Simulation summary

With rev-vdW-DF2, we obtain for the band of the bend of SiH bonded to Ru and three Si (the higher in wavenumber of 2 such; one mode per cell) at the reacting site after the step Si-H* + RuCp2 → Si-Ru(C5H5)* + CpH on Si(100)-(2×1):H with one H bonded to each Si of every dimer (cell area 1.2 nm²) (remark: not checked against measurements; the product may have lower forms) an infrared band strength per cell for out-of-plane polarisation of 13 km/mol.